Computed values

GLLB-SC run on GeSi5 (P3m1), at 1 GPa finished: calculated E_g^dir = 2.015 eV